Simulation summary

GGA-PBE gives PtNiAl3 (space group P3m1) a lowest q = 0 optical phonon frequency ν_opt (minus sign if imaginary) of 141.8 cm^-1.
GGA-PBEsol gives a neutral vacancy on the nitrogen sublattice (VN) (next to 1 Si) in ZnSiN2 (zinc silicon nitride) (space group P3m1) (-0.75% biaxial strain in the (0001) plane of the ordered structure, 36-atom supercell) a net spin magnetisation per cell of 0.999 μB and a largest atomic spin magnetic moment of 0.145 μB.
DFT-LDA gives a nanosheet of α-titanium nitride iodide (space group Pmmn) (thickness of 3 layers) a calculated Eg of 0.0 eV.
SCAN gives the (100) facet of Ge2Si5C (space group I-4) (5.3 Å thin film) an electron affinity (EA) of 4.3 eV.
SevenNet-0 (machine-learned potential) gives the (11-20) facet of Al5N2P2As (space group R3m) (3.6 Å thin film) a specific surface energy of 0.3 J m⁻².
GGA-PBE gives the (110) surface of Heusler VMn2Al (space group Fm-3m) (10.1 Å film) (remark: doubtful: it includes the strain energy of another functional's geometry) a specific surface energy of 2.4 J m⁻².
GGA-PBE predicts that ZnCd3O4 (space group P-43m) has a Voigt–Reuss–Hill shear modulus of 21.86 GPa, an aggregate Young's modulus Y (VRH) of 61.13 GPa, an energy relative to the composition-weighted average of CdO and ZnO in their F-43m forms of 13.21 meV per atom, a ν_VRH of 0.399, a longitudinal sound speed in the polycrystalline material of 4.585 km s⁻¹ and a S-wave velocity of the polycrystalline material of 1.883 km s⁻¹.
GGA-PBEsol gives a thin film exposing the (110) face of W (wolfram) (approx. thickness 13 Å, Co instead of the outermost W) a magnetic moment per atom of 0.3 Bohr magnetons per atom.
PBE+D3(BJ) predicts that ordered RuBr1.5I1.5 (space group Amm2) has a length of lattice vector a of 5.975 Å, a unit-cell edge length b of 11.50 Å and a unit-cell parameter c of 6.684 Å.
GGA-PBEsol predicts that a neutral B-on-P antisite (4-fold site) in InBP2 (space group R3m) (28-atom cell) has an electronic density of states near the Fermi level (within about 0.4 eV) of 0.162 states/eV per atom.
DFT-LDA predicts that a thin film exposing the (100) face of Ga2O3 (gallium sesquioxide) (approx. thickness 12 Å, Al instead of the outermost Ga) has a calculated Eg of 2.7 eV.
r2SCAN+D4 predicts that Zn2CdHg3S3Te3 (space group Cm) (remark: doubtful: it includes the strain energy of another functional's geometry) has an energy relative to the composition-weighted average of CdHgSTe and ZnHgSTe in their R3m forms of -0.461 meV per atom.
PBE0@PBE gives a nanosheet of BiSbSeTe2 (space group R3m) (1 monolayer) a calculated direct gap Eg,dir of 1.997 eV.
DFT-LDA predicts that cubic antiperovskite Ca3PbO (remark: doubtful) has a Voigt–Reuss–Hill shear modulus of 52.30 GPa, an aggregate Young's modulus Y (VRH) of 123.9 GPa, an elastic stiffness c11 of 125.6 GPa, an elastic stiffness c12 of 35.52 GPa, an elastic stiffness c44 of 57.78 GPa and a ν_VRH of 0.185.
r²SCAN gives substitutional chlorine on the oxygen site (ClO) in OsO3 (osmium(VI) oxide) (space group Pm-3m) (1 in every 24 substituted) (remark: doubtful) a substitutional energy of 1.9 eV.
PBE+rVV10L gives the (0001) facet of rhombohedral diindium trioxide (9.8 Å thin film) an ionization energy of 6.5 eV. Experiment gives In2O3 (Ia-3) an ionisation energy of 8.15 eV.